Calculated properties

1. a-InZnO (In:Zn = 1:2), O atom (bonded to 4 Zn at 1.97 to 2.03 Å), pristine structure from quench run 4: HSE06 on r²SCAN geometries (remark: such values missed their lab check; a learned potential made the glass) ¹⁷O C_Q -2.34 MHz
2. amorphous InGaZnO_x (In/Ga/Zn molar ratio 2/1/3), O atom (bonded to 2 In and 2 Zn at 1.94 to 2.28 Å), pristine structure from quench run 4: r²SCAN (remark: such values missed their lab check; a learned potential made the glass) ¹⁷O C_Q 2.30 MHz, quadrupolar asymmetry 0.54
3. amorphous InGaZnO_x (In/Ga/Zn molar ratio 2/3/1), O atom (bonded to 2 Ga and 1 Zn; 3.69 Å from the defect) at an O vacancy (charge +2; the missing O was bonded to 2 Ga and 1 Zn; nearest metals Ga at 2.0 Å, Zn at 2.1 Å, Zn at 2.7 Å, Ga at 3.2 Å and Ga at 3.2 Å): HSE06 on r²SCAN geometries (remark: such values missed their lab check; a learned potential made the glass; includes a lasting rearrangement of the glass) ¹⁷O C_Q 3.92 MHz
4. a-GaZnO (Ga:Zn = 5:1), O atom (bonded to 2 Ga and 1 Zn; 2.85 Å from the defect) at an O vacancy (charge +2; the missing O was bonded to 3 Ga; nearest metals Ga at 1.9 Å, Ga at 2.6 Å, Ga at 2.8 Å, Ga at 3.0 Å and Ga at 3.0 Å): HSE06 on r²SCAN geometries (remark: such values missed their lab check; a learned potential made the glass; includes a lasting rearrangement of the glass) ¹⁷O C_Q 5.84 MHz
5. a-InGaO (In:Ga = 1:5), O atom (bonded to 1 In and 2 Ga; 3.51 Å from the defect) at interstitial H (charge +1; as a hydroxyl; nearest metals Ga at 2.3 Å, Ga at 2.6 Å, Ga at 2.8 Å, Ga at 2.8 Å and Ga at 2.8 Å): LAK on r²SCAN geometries (remark: such values missed their lab check; a learned potential made the glass) ¹⁷O C_Q 5.84 MHz
6. amorphous In-Ga-Zn oxide (In:Ga:Zn = 5:1:6), O atom (bonded to 1 In, 1 Ga and 1 Zn; to 1 In, 1 Ga and 2 Zn without the defect; 1.94 Å from the defect) at an O vacancy holding one H (charge +1; as H on metal; the missing O was bonded to 2 In and 2 Zn; nearest metals Zn at 2.0 Å, In at 2.1 Å, In at 2.1 Å, Ga at 3.7 Å and Ga at 3.7 Å): HSE06 on r²SCAN geometries (remark: such values missed their lab check; a learned potential made the glass; includes a lasting rearrangement of the glass) ¹⁷O C_Q 3.52 MHz
7. a-GaZnO (Ga:Zn = 1:2), O atom (bonded to 4 Zn; 3.87 Å from the defect) at an O vacancy with one H 2.1 Å away (charge +1; as H on metal; the missing O was bonded to 3 Ga; the metals nearest to the vacant site are Ga at 1.9 Å, Ga at 2.2 Å, Ga at 2.4 Å, Zn at 2.6 Å and Zn at 2.7 Å): HSE06 on r²SCAN geometries (remark: such values missed their lab check; a learned potential made the glass) ¹⁷O C_Q 1.14 MHz
8. amorphous InGaZnO_x (In/Ga/Zn molar ratio 1/1/4), O atom (bonded to 1 In and 3 Zn; 2.82 Å from the defect) at an O vacancy with one H 4.2 Å away (charge -1; as H on metal; the missing O was bonded to 1 In and 3 Zn; the metals nearest to the vacant site are Ga at 1.5 Å, In at 1.8 Å, Zn at 2.5 Å, Zn at 2.6 Å and Zn at 3.3 Å): r²SCAN (remark: such values missed their lab check; a learned potential made the glass; metals trap two of the electrons, and in HSE06 such forms are almost never as stable as charge +1) ¹⁷O C_Q -1.98 MHz, quadrupolar asymmetry 0.89
9. a-InGaZnO4 obtained at a quenching rate of 3 K ps⁻¹, O atom (bonded to 1 In, 1 Ga and 2 Zn; 2.96 Å from the defect) at an O vacancy holding one H (charge -1; as H on metal; the missing O was bonded to 2 Ga and 2 Zn; nearest metals Ga at 1.6 Å, Zn at 1.7 Å, Zn at 2.0 Å, Ga at 2.5 Å and Zn at 3.4 Å): HSE06 on r²SCAN geometries (remark: such values missed their lab check; a learned potential made the glass; it may ionize in a larger cell; metals trap two of the electrons, and in HSE06 such forms are almost never as stable as charge +1) ¹⁷O C_Q 2.54 MHz
10. amorphous InGaZnO_x (In/Ga/Zn molar ratio 1/3/6), O atom (bonded to 1 In and 2 Ga; 3.40 Å from the defect) at an O vacancy with one H 3.7 Å away (charge -1; as H on metal; the missing O was bonded to 1 Ga and 3 Zn; the metals nearest to the vacant site are Ga at 1.3 Å, Ga at 1.7 Å, Zn at 2.3 Å, Zn at 3.3 Å and Zn at 3.4 Å): r²SCAN (remark: such values missed their lab check; a learned potential made the glass; metals trap two of the electrons, and in HSE06 such forms are almost never as stable as charge +1) ¹⁷O C_Q 5.13 MHz, quadrupolar asymmetry 0.52
11. a-InGaO (In:Ga = 2:1), O atom (bonded to 2 In and 2 Ga; 3.36 Å from the defect) at an O vacancy holding two H (charge +2; as one H on metal and a hydroxyl; the missing O was bonded to 2 In and 2 Ga; nearest metals Ga at 1.9 Å, In at 2.2 Å, In at 2.3 Å, Ga at 3.3 Å and Ga at 3.5 Å): LAK on r²SCAN geometries (remark: such values missed their lab check; a learned potential made the glass) ¹⁷O C_Q -3.34 MHz
12. amorphous InGaZnO_x (In/Ga/Zn molar ratio 1/2/1), O atom (bonded to 2 Ga and 2 Zn; 2.72 Å from the defect) at an O vacancy holding one H (charge -1; as H on metal; the missing O was bonded to 2 Ga and 1 Zn; nearest metals Ga at 1.4 Å, Ga at 2.1 Å, Zn at 2.6 Å, Ga at 2.9 Å and Ga at 3.1 Å): LAK on r²SCAN geometries (remark: such values missed their lab check; a learned potential made the glass; it may ionize in a larger cell; metals trap two of the electrons, and in HSE06 such forms are almost never as stable as charge +1) ¹⁷O C_Q 1.85 MHz